crystal; symmetry; method; current spin polarization P (majority minus minority) [%]; smallest principal plasma frequency [eV]; ħω_p (largest principal component) [eV]; product of bulk resistivity and electron mean free path [10⁻¹⁶ Ω m²]; ρλ figure of merit along the optimum axis [10⁻¹⁶ Ω m²]; ρλ along the worst axis [10⁻¹⁶ Ω m²]
Hf3ScN4; No. 221; DFT-r2SCAN; 0.00; 8.01; 8.01; 8.3; 8.3; 8.3
V5Sc3N; No. 123; DFT-r2SCAN; 0.00; 1.46; 2.40; 22.1; 17.7; 43.3
MoHf3; No. 166; DFT-r2SCAN; 0.00; 5.38; 6.25; 6.7; 5.6; 7.5
Ta2Ca2O6F; No. 227; DFT-r2SCAN; 38; 0.50; 0.50; 219.2; 219.2; 219.2